Calculated properties

Task: estimate the rev-vdW-DF2 result for an ordered monolayer of the amine C8H19N (R-NH2 → RNH2*, R = octyl) on bare (110) surface of RuO2 (5.1 molecules/nm², 2 per cell) (remark: this kind of calculation missed its lab check; r2SCAN+rVV10's magnetism here may be an artefact; without spin, though the layer may be magnetic).
Answer: monolayer thickness d between the uppermost atoms of the uncoated substrate and of the molecules, neglecting H 10.1 angstrom

Q: What does LAK on r2SCAN geometries give for an O atom (bonded to 1 In and 2 Ga; 2.56 Å from the defect) at interstitial H (charge -1; as H on metal; nearest metals Ga at 1.7 Å, In at 1.9 Å, In at 2.9 Å, In at 3.2 Å and Ga at 3.6 Å) in amorphous ternary oxide containing indium and gallium in a mole ratio of 2 to 1 (remark: such values missed their lab check; a learned potential made the glass; usually not the lowest form at this charge)?
A: The ¹⁷O C_Q is 5.95 MHz.

Q: What does r2SCAN-D4/SMD//B3LYP-D4 give for the aqueous oxidation of the Ge-H bond of GeH2(GeH3)-H (a cluster model of germanium) by H2O2 with F⁻ (extra explicit H2O: 3, etchant: 1 M and preassociated, oxidation: single-step) (remark: this method missed its lab check)?
A: The ΔG of the reactant complex vs. separated reactants (25 °C) is 24.6 kJ mol⁻¹, the ΔG‡ relative to separated reactants for Ge-O bond formation, H-O bond formation, Ge-H bond breaking, O-O bond breaking and H transfer, 25 °C is 96.9 kJ mol⁻¹ and the G(product complex) − G(separated reactants) at 25 °C is -336.2 kJ mol⁻¹.

Q: What does r2SCAN+rVV10 give for the reaction In-O + NH3 → In-NH2 + H-O of one molecule with one In-O bond in amorphous phase of InGaZnO4 (at one 2.27 Å bond picked for a low product, with the attacked In bonded to 5 O, and the leaving O to 1 Ga, 2 Zn and 1 In at angles of 90°, 95° and 118° to the bond) (remark: this method missed its lab check on reaction energies; a learned potential made the glass; other bonds change too; the search is unsure in glasses with a metal; the attacked bond doesn't fully break; includes a lasting rearrangement of the glass)?
A: The reaction free energy ΔG (T = 25 °C, p = 1 bar for each gas) is 0.37 eV, the reaction free energy ΔG (T = 400 °C, p = 1 bar for each gas) is 1.02 eV and the reaction free energy ΔG (T = 900 °C, p = 1 bar for each gas) is 1.86 eV.

Q: What does PBEsol with a finer k-mesh on r2SCAN+rVV10 geometries give for a shorted capacitor of wurtzite Al0.67Sc0.33N (0001) on Pt(111) and under Hf-ended HfN(111) (8 cation planes thick, ordered alloy with zigzag chains of the rarer cation, fcc Pt and rock-salt HfN strained to fit the film, abrupt single-domain model) (remark: not checked against measurements)?
A: The [E(P↑) − E(P↓)]/A is 2.09 J m-2.

Q: What does r2SCAN+rVV10 give for the etch step CCl4(g) → CCl3 (on 1 Si) + Cl (on 1 Si), where the CCl3 is held only through its Cl, with no bond from its C to the surface (CCl4 breaking its C-Cl bond) on bare (11-20)-oriented 4H-SiC (1.07 nm^2 surface supercell) (remark: not checked against measurements)?
A: The binding energy of the reactant on the surface before reaction (negative if bound) is -0.87 eV.

Task: estimate the r²SCAN result for an O vacancy with added 2 H near the interface of SiO2 on the polar faces of 4H-SiC (a-SiO2, 5.0 Å from interface 1 with the Si-terminated (0001) face of 4H-SiC) (remark: one site in one model; not checked against measurements).
Answer: energy required to remove 2 H as free atoms, with the charge staying at 0 6.14 eV, binding energy (positive if bound) relative to 2 free H atoms (Fermi level at the VBM of 4H-SiC) 6.14 eV, binding energy (positive if bound) relative to 2 free H atoms (Fermi level at mid-gap of 4H-SiC) 6.14 eV and binding energy (positive if bound) relative to 2 free H atoms (Fermi level at the CBM of 4H-SiC) 6.14 eV

Task: estimate the ωB97X-D3(BJ) result for the product complex of the gas-phase protolysis Hf(N(CH3)2)3Cp + HCOOH → Hf(N(CH3)2)3(HCOO) + CpH (S = 0).
Answer: relative entropy at 298 K and 1 bar (vs. separated reactants) -156.6 J/(mol K) and Hirshfeld charge of the first reactant fragment 0.19 e